Simulation summary

With r2SCAN, we obtain for N at the Σ5 (001) twist grain boundary in fcc Cu (one solute atom per 0.64 nm²) (remark: not checked against measurements) a free-surface segregation energy, ΔE$_{seg}$^FS, relative to interstitial solute in bulk Cu, for the lowest-energy site on either fracture surface (negative = segregation favored) of -1.63 eV.